Compound & Space group & Method & Potential well depth ΔE of the polar state [meV per atom] & Energy barrier for polarization reversal [meV per atom] \\
\hline
KBiTi$_2$O$_6$ & No. 107 & r²SCAN+rVV10 & 85.3 & 85.3 \\